Computed values

Crystal & Symmetry & System & Method & Remark & Result \\
\hline
NbSn3S8 (niobium tin sulfide) & - & ultrathin sheet & r²SCAN & doubtful & electronic DOS in a window of about ±0.4 eV centered on the Fermi energy 0.265 states/eV per atom \\
Mo3B2 (molybdenum boride) & P4/mbm & neutral B interstitial (B_i), 30-atom simulation cell, B-rich chemical potentials & r²SCAN & - & formation energy 3.04 eV \\
PtCoGeSi & Pmn21 & - & GGA-PBEsol & - & volume 13.9 Å³ per atom \\
LiInO2 (lithium indium oxide) & I41/amd & (100) surface plane, film thickness 8.7 Å & GGA-PBEsol & - & surface energy per unit area 0.80 J/m2 \\
CuNiSe2S2(110) surface & P2/m & film thickness 11.6 Å & GGA-PBEsol & - & workfunction 5.02 eV \\
Fe4MnB2Si & I4/mcm & - & LDA & - & electronic DOS in a window of about ±0.4 eV centered on the Fermi energy 1.037 states/eV per atom; spin polarisation in the vicinity of the Fermi level -18.93 %; largest atomic spin magnetic moment 1.686 Bohr magnetons \\
NbPt2 & Immm & (010) surface, 6.0 Å film & GGA-PBE & - & workfunction 4.47 eV \\
ordered Sn0.5Ge0.5O2 & Cmmm & neutral missing O atom (v_O) (next to 1 Ge and 2 Sn), 24-atom simulation cell & LDA & - & avg. 1NN radial relaxation around the defect (+ outward, − inward) -0.104 Å; largest displacement of a host atom 0.199 Å \\
Sc2YN3 (scandium yttrium nitride) & I4/mmm & (110) surface plane, film thickness 4.6 Å & PET-OMat-S (machine-learned potential) & - & surface energy per unit area 0.94 J/m2 \\
L10 NiFe(110) surface & P4/mmm & film thickness 8.7 Å & GGA-PBE & doubtful: it includes the strain energy of another functional's geometry & surface energy per unit area 2.37 J/m2 \\
ordered Si0.5Ge0.5O2(100) surface & P-421m & film thickness 4.4 Å & GGA-PBE & - & IP 7.86 eV \\
GeBi2Se2Te2 & R3m & ultrathin sheet, number of layers: 1 & rev-vdW-DF2 & doubtful: the gap is so narrow that the bands may be crossed or inverted & calculated minimum direct energy gap 0.277 eV \\
Ag2AlInO4 & P-31m & - & MACE-MPA-0 (machine-learned potential) & - & polycrystalline shear wave velocity 2.833 km/s; θD^el 399.3 K \\
RuCoSi2 (ruthenium cobalt silicide) & P21 & - & GGA-PBE & doubtful: it includes the strain energy of another functional's geometry & formation energy -0.53 eV/atom \\
α-MoGe2(100) surface & - & film thickness 6.3 Å & LDA & doubtful: it includes the strain energy of another functional's geometry & surface energy per unit area 2.13 J/m2 \\
Cu2Ca3O4Cl2 & I4/mmm & - & GGA-PBEsol & doubtful & electronic DOS in a window of about ±0.4 eV centered on the Fermi energy 0.151 states/eV per atom \\